Calculated properties

DFT (r2SCAN) run on AgF (argentous fluoride) (space group P63/mmc), (10-10) face, 13.2 Å film finished: average nearest-neighbor distance = 2.395 Å, slab thickness d between the centres of the outermost atoms = 11.83 Å, min. internuclear distance = 2.326 Å
DFT (PBEsol) run on Ti5MoMn6, (001) film, about 12 Å thick ({110} on the underlying cubic axes), with Hf for the outermost Ti finished: average nearest-neighbor distance = 2.514 Å, thickness d from the bottommost to the topmost atom = 10.94 Å, d_NN between a substituted site and the rest of the film = 2.574 Å